Formula; Space group; Case; Functional; Remark; Result
CaCrF6; R-3m; on the lattice of SrCrF6; r2SCAN meta-GGA; doubtful: the run may have ended in a false, metastable or unconverged electronic or spin state; density of states N(E) averaged over approximately E_F ± 0.2 eV 0.591 states/eV per atom
BiCaPd; F-43m; -; DFT (PBEsol); -; "density of states N(E) averaged over approximately E_F ± 0.2 eV 0.707 states/eV per atom; mean Fermi speed 4.727 10⁵ m/s; shear modulus (VRH average) 25.36 GPa; Young's modulus E in the Hill approximation 67.35 GPa; elastic constant C11 110.8 GPa; elastic constant C12 42.35 GPa"
CuLaSi; P63/mmc; -4.5% uniaxial strain along [11-20], other dimensions held; r2SCAN meta-GGA; -; "density of states N(E) averaged over approximately E_F ± 0.2 eV 0.515 states/eV per atom; E_strain 24.00 meV per atom; uniaxial stress (+ tensile, − compressive) -7.787 GPa"
PtPbBiO6; P312; -1.2% biaxial strain in the (0001) plane; DFT (PBEsol); -; "density of states N(E) averaged over approximately E_F ± 0.2 eV 0.342 states/eV per atom; E_strain 2.623 meV per atom; mean in-plane normal stress in the tension-positive convention -2.540 GPa"
Pt3SSe2Te3; P3m1; -; HSEsol+SOC; doubtful; density of states N(E) averaged over approximately E_F ± 0.2 eV 0.242 states/eV per atom
TeY; P4/nmm; -; DFT-LDA; -; "density of states N(E) averaged over approximately E_F ± 0.2 eV 0.501 states/eV per atom; mean Fermi speed 5.859 10⁵ m/s"
Al3CuGe2Mg3; P-62m; -; optB88-vdW; -; density of states N(E) averaged over approximately E_F ± 0.2 eV 0.296 states/eV per atom
InPt2Zn; Pmm2; -; r2SCAN meta-GGA; -; "density of states N(E) averaged over approximately E_F ± 0.2 eV 0.253 states/eV per atom; mean Fermi speed 11.40 10⁵ m/s"
MgLa2Al; P4/mmm; -; DFT (PBEsol); -; "density of states N(E) averaged over approximately E_F ± 0.2 eV 0.934 states/eV per atom; mean Fermi speed 2.706 10⁵ m/s; orientationally averaged unscreened plasma frequency 3.193 eV; Drude ħω_p (ab-plane component) 2.987 eV; c-axis Drude plasma frequency 3.569 eV; bulk resistivity × MFP, directional mean 16.22 10⁻¹⁶ Ω m²"
GaNiPdZr; F-43m; on the lattice of ZrPdNiSn; HSEsol; doubtful: the cells may be in different spin or electronic states, so their differences needn't come from the stated change; density of states N(E) averaged over approximately E_F ± 0.2 eV 0.532 states/eV per atom
CuZn2; P4/nmm; -; WC; -; density of states N(E) averaged over approximately E_F ± 0.2 eV 0.215 states/eV per atom
Cu3Zn; P-6m2; -; r2SCAN meta-GGA; -; "density of states N(E) averaged over approximately E_F ± 0.2 eV 0.292 states/eV per atom; mean Fermi speed 10.09 10⁵ m/s; orientationally averaged unscreened plasma frequency 8.453 eV; Drude ħω_p (ab-plane component) 8.244 eV; c-axis Drude plasma frequency 8.856 eV; bulk resistivity × MFP, directional mean 7.437 10⁻¹⁶ Ω m²"